DFT results

Zr2NbCN2 [Cm], Cm order with 67% unlike pairs; PBE (remark: doubtful: it includes the strain energy of another functional's geometry); energy relative to the Pm order: 0.129 meV/atom